With r2SCAN+U, we obtain for K2MnO4 [Pnma] a formation energy of -1.7 eV/atom. In the lab, it shows a formation enthalpy of -1180 kJ/mol (orthorhombic).

Calculations on SmTiGe [I4/mmm] with r2SCAN yield a formation energy of -0.8 eV/atom.

With HSE06, we obtain for ZrTe4 [P4/mcc] a formation energy of -0.7 eV/atom.

Calculations on SrCa2UN4 [Fmm2] with r2SCAN yield a formation energy of -1.4 eV/atom.

Calculations on Sr3Ga2O6 [R-3m] with r2SCAN yield a formation energy of -2.6 eV/atom.

With r2SCAN+rVV10, we obtain for Rb2AgRhCl6 [P-3m1] a formation energy of -1.5 eV/atom.

Calculations on PrHfSbO6 [P312] with r2SCAN yield a formation energy of -2.9 eV/atom.

Calculations on olivine-type Mg2SiS4 [Pnma] with r2SCAN yield a formation energy of -1.3 eV/atom.

Calculations on A15 Ta3Sb with r2SCAN yield a formation energy of -0.2 eV/atom.

With r2SCAN+rVV10, we obtain for Pr3RuCl3 [Pnma] a formation energy of -1.7 eV/atom.

Calculations on Li3Ti4O8 [R-3m] with r2SCAN yield a formation energy of -2.9 eV/atom.

With r2SCAN, we obtain for ordered CuIn0.5Ga0.5Se2 [I-42m] a formation energy of -0.6 eV/atom.

With r2SCAN, we obtain for Ag2CdSnTe3S [Cm] a formation energy of -0.3 eV/atom.

Calculations on BeGeAsP [Cc] with HSE06 yield a formation energy of -0.3 eV/atom.

With r2SCANh, we obtain for LuCuO2 [R-3m] a formation energy of -2.6 eV/atom.

Calculations on CaMn2F6 [P42/mnm] with r2SCAN+U yield a formation energy of -3.4 eV/atom.

With r2SCAN, we obtain for Ba2Ni3N2 [Aea2] a formation energy of -0.5 eV/atom.

With r2SCAN, we obtain for K3GaS3 [P21/c] a formation energy of -1.3 eV/atom.

With HSE06+D3, we obtain for InSiTe3 [P-31m] a formation energy of -0.3 eV/atom.

With r2SCAN+rVV10, we obtain for Sr4LaTi5O15 [C2/m] a formation energy of -3.6 eV/atom.

Calculations on NbCuAl [Amm2] with r2SCAN yield a formation energy of -0.3 eV/atom.

Calculations on YMn4In4Al4 [I4/mmm] with r2SCAN yield a formation energy of -0.2 eV/atom.

Calculations on KLaSiSe4 [P21] with r2SCAN yield a formation energy of -1.5 eV/atom.

With PBEsol, we obtain for Tm3Sb [P42/n] a formation energy of -0.6 eV/atom.